Calculated properties

DFT (LDA) predicts that GeBi2Sb2Te7 [P3m1] has a calculated max. energy gap near EF of 0.237 eV and a calculated energy of the lowest unoccupied state relative to the highest occupied state of 0.237 eV. DFT-PBE gives Vac_O^{×} (site 1 of 2) in rhombohedral YLuO3 [R32] (30-atom supercell) a calculated max. energy gap near EF of 2.601 eV and a calculated energy of the lowest unoccupied state relative to the highest occupied state of 1.264 eV. DFT-PBE gives a two-dimensional (2D) nanosheet of BiScSeTe2 a calculated max. energy gap near EF of 0.683 eV and a calculated energy of the lowest unoccupied state relative to the highest occupied state of 0.683 eV. mBJ predicts that In substituting for Ge (site 1 of 2) in 4H-Ge [P63/mmc] (3.12% In) has a calculated max. energy gap near EF of 0.266 eV and a calculated energy of the lowest unoccupied state relative to the highest occupied state of 0.000 eV.